Computed values

r²SCAN+rVV10 gives the reaction [C5H4N]* + HfCp2Me2 → Me* + [C5H4N]Hf(C5H5)2Me* (HfCp2Me2 = bis(cyclopentadienyl)dimethylhafnium) at a full inhibitor layer of pyridine (bound by pyridine → C5H4N* + ½ H2; 4.7 per nm²) on pristine Cu(111) (1.48 nm² supercell) (remark: not checked against measurements; from a constrained structure, not a true saddle) a transition-state energy (relative to the separated reactants) of 4.58 eV and an activation barrier (from the adsorbed state) of 5.20 eV.
rev-vdW-DF2//r²SCAN+rVV10 gives the reaction Mo(cht)(CO)3 → Mo(cht)(CO)2* + CO* (and then CO leaves to the gas; Mo(cht)(CO)3 = tricarbonyl(cycloheptatriene)molybdenum) at a full inhibitor layer of ethanol (bound by EtOH → C2H5O* + ½ H2; 6.7 per nm²) on bare TiN(100) (1.78 nm² cell) (remark: not checked against measurements; a higher saddle may lie on the way; from a constrained structure, not a true saddle) a transition-state energy (relative to the separated reactants) of 2.09 eV and a shift of the transition-state energy by the inhibitor (inhibited less uninhibited surface, each at its best site) of 2.67 eV.
HSE06-D3(BJ)//r²SCAN+rVV10 gives the reaction MoCl5 → MoCl4* + Cl* at a full inhibitor layer of trimethoxy(propyl)silane (bound by Si(nPr)(OMe)3 + H* → SiC5H13O2* + CH4O; 2.3 per nm²), less one molecule per cell, on monoclinic ZrO₂(1̄11), hydroxylated (4.5 bridging OH per nm²) (1.33 nm² supercell) (remark: not checked against measurements; in the adsorbed product the ligand only bridges to the surface; other bonds change too) a reaction energy (from the separated reactants to the adsorbed products) of -3.43 eV.
transition-state theory on rev-vdW-DF2//r²SCAN+rVV10 predicts that the reaction C2F3O2* + H2O → CF3COOH + OH* at a full inhibitor layer of CF3COOH (bound by CF3COOH → C2O2F3* + ½ H2; 6.3 per nm²) on bare Ru(0001) (1.57 nm² cell, gas at 10 Pa) (remark: r2SCAN+rVV10 missed its lab check on layers' densities and losses; the loss may only thin the layer) has a log10 of the net rate per site in s⁻¹, ignoring competing reactions (150 °C) of -1.2, a log10 of the net rate per site in s⁻¹, ignoring competing reactions (250 °C) of -0.9, a log10 of the net rate per site in s⁻¹, ignoring competing reactions (350 °C) of -0.7 and a log10 of the net rate per site in s⁻¹, ignoring competing reactions (450 °C) of -0.6.
transition-state theory on r²SCAN+rVV10 gives the reaction OH* + OctSH → C8H17S* + H2O (OctSH = 1-octanethiol) on amorphous HfO₂ film surface with an areal OH density of 6.7/nm² (in-plane cell area 2.39 nm², pressure of the gas 10 Pa) (remark: not checked against measurements; one patch of a glass that a learned potential made) a Arrhenius activation energy of desorption of the gaseous product (250 °C) of 0.87 eV, a log10 of the prefactor of desorption of the gaseous product in s⁻¹ (250 °C) of 16.7 and a log10 of the rate constant of desorption of the gaseous product in s⁻¹ (250 °C) of 8.3.
transition-state theory on r²SCAN+rVV10 gives the reaction O-H* + MoOCl4 → O-MoOCl3* + HCl on hydroxylated rutile SnO₂(110), with 4.7 terminal OH and 4.7 bridging OH per nm² (in-plane cell area 1.29 nm², pressure of the gas 10 Pa) (remark: this method missed its lab check on sticking probabilities; a higher saddle may lie on the way; a lower path may exist; a lower, reacted state exists; includes a surface proton's move; other bonds change too; sensitive to the slab's thickness; the products lie above the transition state; the saddle covers only an earlier part of the step; the saddle covers only part of the step; the saddle may be that of another motion) a log10 of the prefactor of the reaction from the adsorbed state in s⁻¹ (250 °C) of 12.6.
rev-vdW-DF2//r²SCAN+rVV10 predicts that the reaction [C4H12NSi]* + Ru(tmm)(CO)3 → [C4H12NSi]Ru(tmm)(CO)2* + CO (Ru(tmm)(CO)3 = tricarbonyl(trimethylenemethane)ruthenium) at a full inhibitor layer of bis(dimethylamino)dimethylsilane (bound by SiMe2(NMe2)2 + H* → SiC4H12N* + C2H7N; 2.0 per nm²), less one molecule per cell, on amorphous MoO₃ with 4.1 OH/nm² (model of the native oxide on Mo) (1.46 nm² supercell) (remark: not checked against measurements; one patch of a glass that a learned potential made) has a reaction energy (from the separated reactants to the adsorbed products) of 0.63 eV and a reaction energy (from the separated reactants to the separated products) of 0.80 eV.
transition-state theory on rev-vdW-DF2//r²SCAN+rVV10 predicts that HfCl4 adsorbed on a full inhibitor layer of butylphosphonic acid (bound by BuPO3H2 → PC4H10O3* + H*; 2.8 per nm²), less one molecule per cell, on wz-CoO(0001) with 5.7 bridging OH nm⁻², as a model of the native oxide on cobalt (1.40 nm² supercell) (remark: not checked against measurements; this method nearly closes the oxide's gap; with estimated vibrations) has a Arrhenius activation energy of molecular desorption (250 °C) of 2.61 eV, a log10 of the rate constant of molecular desorption in s⁻¹ (150 °C) of -13.2, a log10 of the rate constant of molecular desorption in s⁻¹ (250 °C) of -7.3 and a log10 of the rate constant of molecular desorption in s⁻¹ (350 °C) of -3.2.
transition-state theory on optB88-vdW//r²SCAN+rVV10 gives triethylaluminium adsorbed on a full inhibitor layer of butanethiol (bound by BuSH → C4H9S* + ½ H2; 6.1 per nm²) on pristine W(110) (in-plane cell area 1.48 nm², pressure of the gas 10 Pa) (remark: not checked against measurements; with estimated vibrations) a log10 of the equilibrium fractional coverage by the intact molecule, ignoring reactions (250 °C) of -7.7.
transition-state theory on optB88-vdW//r²SCAN+rVV10 gives the reaction N-H* + HfCp(NMe2)3 → N-Hf(C5H5)(NMe2)2* + HNMe2 (HfCp(NMe2)3 = (cyclopentadienyl)tris(dimethylamido)hafnium) at a full inhibitor layer of octylphosphonic acid (bound by OctPO3H2 + NH2* → PC8H18O3* + NH3; 4.3 per nm²), less one molecule per cell, on amorphous Si₃N₄ with 4.3×10¹⁴ cm⁻² NH₂ and 4.3×10¹⁴ cm⁻² NH (in-plane cell area 1.16 nm², pressure of the gas 10 Pa) (remark: not checked against measurements; from a constrained structure, not a true saddle; its edge-sharing tetrahedra may be unusually reactive; one patch of a glass that a learned potential made; the reference layer relaxed to a lower form; the slab has a lower form; with estimated vibrations) a log10 of the rate constant of the reaction from the adsorbed state in s⁻¹ (250 °C) of -52.3.
transition-state theory on r²SCAN+rVV10 predicts that the reaction O-H* + ZrCp(NMe2)3 → O-Zr(C5H5)(NMe2)2* + HNMe2 (ZrCp(NMe2)3 = (cyclopentadienyl)tris(dimethylamido)zirconium) at a full inhibitor layer of (dimethylamino)trimethylsilane (bound by SiMe3(NMe2) + H* → SiC3H9* + C2H7N; 2.8 per nm²), less one molecule per cell, on amorphous SiO₂ film surface with an areal OH density of 4.1/nm² (in-plane cell area 1.45 nm², pressure of the gas 10 Pa) (remark: not checked against measurements; an unconfirmed saddle; one patch of a glass that a learned potential made; the slab has a lower form; with estimated vibrations) has a Arrhenius activation energy of the reaction from the adsorbed state (250 °C) of 0.06 eV, a log10 of the prefactor of the reaction from the adsorbed state in s⁻¹ (250 °C) of 11.7, a log10 of the rate constant of the reaction from the adsorbed state in s⁻¹ (250 °C) of 11.2, a log10 of the reverse rate constant in s⁻¹ (250 °C) of 10.1 and a log10 of the reaction probability per collision (250 °C) of -1.8.
rev-vdW-DF2//r²SCAN+rVV10 predicts that the reaction MoCl5 → MoCl4* + Cl* at a full inhibitor layer of acetylacetone (enol) (bound by Hacac + OH* → C5H7O2* + H2O; 2.5 per nm²), less one molecule per cell, on amorphous RuO₂ film on Ru(0001) bearing 3.8 OH/nm² (model of the native oxide on Ru) (1.57 nm² supercell) (remark: not checked against measurements; a structure isn't fully relaxed; its electronic state is in doubt; one patch of a glass that a learned potential made) has a reaction energy (from the separated reactants to the adsorbed products) of -2.21 eV.
transition-state theory on ωB97M-V//r²SCAN+rVV10 gives the reaction HfCl4 → HfCl3* + Cl* at a full inhibitor layer of (dimethylamino)trimethylsilane (bound by SiMe3(NMe2) → SiMe3(NMe2)*; 0.9 per nm²) on amorphous Al2O3 with 7.2 F per nm² (1.11 nm² cell, gas at 10 Pa) (remark: not checked against measurements; from a constrained structure, not a true saddle; one patch of a glass that a learned potential made; the slab has a lower form; with estimated vibrations) a log10 of the rate constant of the reaction from the adsorbed state in s⁻¹ (250 °C) of 6.8.
transition-state theory on r²SCAN+rVV10 gives the reaction C4H9S* + H2O → BuSH + OH* at a full inhibitor layer of butanethiol (bound by BuSH → C4H9S* + ½ H2; 5.4 per nm²) on bare Pt(111) (1.67 nm² cell, gas at 10 Pa) (remark: this method missed its lab check on layers' densities and losses; the loss may only thin the layer; the reference surface relaxed to a lower form) a log10 of the net rate per site in s⁻¹, ignoring competing reactions (150 °C) of -18.1, a log10 of the net rate per site in s⁻¹, ignoring competing reactions (250 °C) of -14.5, a log10 of the net rate per site in s⁻¹, ignoring competing reactions (350 °C) of -12.0 and a log10 of the net rate per site in s⁻¹, ignoring competing reactions (450 °C) of -10.2.
transition-state theory on optB88-vdW//r²SCAN+rVV10 gives tetrakis(ethylmethylamido)hafnium adsorbed on NH₂/H-terminated Si(100)-(2×1) (one of each per dimer, all NH₂ on the same side of the dimer row) (1.18 nm² supercell) (remark: not checked against measurements; crowded by its periodic images) a Arrhenius activation energy of molecular desorption (250 °C) of 1.10 eV, a log10 of the rate constant of molecular desorption in s⁻¹ (150 °C) of 8.0, a log10 of the rate constant of molecular desorption in s⁻¹ (250 °C) of 10.5 and a log10 of the rate constant of molecular desorption in s⁻¹ (350 °C) of 12.2.
transition-state theory on r²SCAN+rVV10 (no better than guessing on published processes) gives the initial uptake of tetrakis(tert-butoxo)hafnium with no inhibitor on bare Cu(111) versus 4H-SiC(0001), with one OH on each top Si atom (precursor partial pressure 10 Pa) (remark: this method missed its lab check on sticking probabilities; first steps on ideal surfaces, not a film's selectivity; the limits are for a further step that takes 1 s or no time; this approach missed its lab check on selectivity) a lower limit of log10 of the uptake rate on Cu(111) over that on hydroxylated SiC (350 °C) of 4.1 and a upper limit of log10 of the uptake rate on Cu(111) over that on hydroxylated SiC (350 °C) of 7.8.
transition-state theory on HSE06-D3(BJ)//r²SCAN+rVV10 gives the reaction [C6H5N]H* + Ru(EtCp)2 → [C6H5N]Ru(EtCp)* + EtCpH (Ru(EtCp)2 = bis(ethylcyclopentadienyl)ruthenium) at a full inhibitor layer of aniline (bound by aniline + OH* → C6H6N* + H2O; 4.3 per nm²), less one molecule per cell, on amorphous InGaZnO₄ film surface with an areal OH density of 6.9/nm² (in-plane cell area 1.16 nm², pressure of the gas 10 Pa) (remark: not checked against measurements; a higher saddle may lie on the way; crowded by its periodic images; one patch of a glass that a learned potential made; the slab has a lower form; with estimated vibrations) a log10 of the rate constant of the reaction from the adsorbed state in s⁻¹ (250 °C) of -31.8.
transition-state theory on optB88-vdW//r²SCAN+rVV10 predicts that MoF6 adsorbed on adsorbate-free (111) surface of CoSi₂ whose outermost trilayer is Si-Co-Si (1.10 nm² supercell) (remark: not checked against measurements; includes a rearrangement of the surface; the adsorbed molecule has a nearly broken bond) has a Arrhenius activation energy of molecular desorption (250 °C) of 1.49 eV, a log10 of the rate constant of molecular desorption in s⁻¹ (150 °C) of -1.6, a log10 of the rate constant of molecular desorption in s⁻¹ (250 °C) of 1.8, a log10 of the rate constant of molecular desorption in s⁻¹ (350 °C) of 4.1 and a log10 of the rate constant of molecular desorption in s⁻¹ (450 °C) of 5.8.
HSE06-D3(BJ)//r²SCAN+rVV10 predicts that the reaction Ru(chd)(CO)2* + H2 → Ru(chd)(CO)2(H2) (which leaves the surface) on amorphous Ta2O5 with 4.7 OH per nm², carrying the product of Ru(chd)(CO)3 → Ru(chd)(CO)2* + CO (1.27 nm² cell) (remark: not checked against measurements; one patch of a glass that a learned potential made; the precursor's own reaction is doubtful; the saddle may be that of another motion; the slab has a lower form) has an activation barrier (from the adsorbed state) of 0.59 eV and a transition-state energy (relative to the separated reactants) of 0.47 eV.
RPBE//r²SCAN+rVV10 gives the reaction Hf(NEtMe)4 → C12H31HfN4* + H* (by C-H scission; Hf(NEtMe)4 = tetrakis(ethylmethylamido)hafnium) on pristine (110) surface of NiAl (0.92 nm² supercell) (remark: r2SCAN+rVV10 missed its lab check on barriers; crowded by its periodic images) an activation barrier (from the adsorbed state) of 0.96 eV and a transition-state energy (relative to the separated reactants) of 2.05 eV.
optB88-vdW//r²SCAN+rVV10 predicts that the reaction [C4H9O3P]H* + Hf(NMe2)4 → [C4H9O3P]Hf(NMe2)3* + HNMe2 (Hf(NMe2)4 = tetrakis(dimethylamido)hafnium) at a full inhibitor layer of butylphosphonic acid (bound by BuPO3H2 + OH* → PC4H10O3* + H2O; 1.4 per nm²), less one molecule per cell, on amorphous WO₃ with 4.1 OH/nm² (model of the native oxide on W) (1.46 nm² supercell) (remark: not checked against measurements; its electronic state is in doubt; may be too low, as electrons probably enter the slab's coarsely sampled conduction band; one patch of a glass that a learned potential made) has a reaction energy (from the separated reactants to the adsorbed products) of -3.09 eV.